Calculated properties

Mg on Si's site next to Sc on Si's site in 4H-SiC (P63mc) (4H polytype, charge 0, spin 3/2, on the hexagonal site of Si and the quasi-cubic site of Si, about Cs symmetry, nucleus: Si with 4 C at 1.85 to 1.89 Å, 3.49 Å from the atom with the most spin, mean of 2 alike) was studied in DD-PBE0 on HSE06 geometries (remark: the ground state is unsure; the isotropic part lacks core polarization), where its ²⁹Si isotropic hyperfine coupling constant equals 7.67 MHz and its ²⁹Si anisotropic HFCC A_aniso (A∥ = A_iso + 2A_aniso) equals -0.48 MHz. Within r²SCAN on HSE06 geometries, the Sn_Si-Au_Si complex in Si (charge 0, spin 1/2, about Cs symmetry, nucleus: Si with 4 Si at 2.35 to 2.37 Å, 2.36 Å from the atom with the most spin, mean of 2 alike) (remark: the isotropic part lacks core polarization) is found to have a ²⁹Si isotropic hyperfine coupling constant of -15.8 MHz and a ²⁹Si anisotropic HFCC A_aniso (A∥ = A_iso + 2A_aniso) of -3.71 MHz.